With GGA-PBEsol, we obtain for Cu3AsS4 [Pmn21, no. 31] (+1% biaxial strain in the (100) plane) (remark: without LO-TO splitting) a highest-frequency Γ mode without LO–TO splitting of 338 cm-1. With r²SCAN, we obtain for Ag5Sn [P-62m, no. 189] a lattice constant a of 5.108 angstrom, a lattice parameter c of 4.844 angstrom, a crystallographic density D_x of 9.984 g/cm^3, a mean distance to the closest neighbouring atom of 2.942 angstrom, a minimum distance from Ag to its nearest neighbors of 2.935 angstrom and a maximum first-shell bond length around silver of 2.977 angstrom. Calculations on RhAl3 [Cmcm, no. 63] with PET-OMAD-S (machine-learned potential) yield a G_Hill of 52.11 GPa, a Young's modulus (Voigt–Reuss–Hill average) of 137.8 GPa, a VRH Poisson's ratio of 0.322, a v_L (polycrystal) of 6.114 km/s, a polycrystalline transverse sound velocity of 3.134 km/s and a θ_D from the mean sound velocity of 429.7 K. With PET-OMAD-S (machine-learned potential), we obtain for Al4N3P [Cm] (remark: without LO-TO splitting) a highest-frequency Γ mode without LO–TO splitting of 641 cm-1.